InGaZnO4 (amorphous, quench rate = 270 K/ps), O atom (bonded to 2 In and 2 Ga; 2.81 Å from the defect) at interstitial H (charge +1; as a hydroxyl; nearest metals Zn at 2.5 Å, In at 2.8 Å, In at 2.8 Å, Ga at 3.0 Å and In at 3.1 Å); DFT-r2SCAN (remark: not checked against measurements; a learned potential made the glass; without the cell's charged background, about 0.2 eV higher per unit of positive charge; with the core hole its sign may differ); ΔEB(O 1s, initial state) with respect to the pristine-film O average 0.56 eV; change in the atom's initial-state O 1s binding energy on introducing the defect 0.11 eV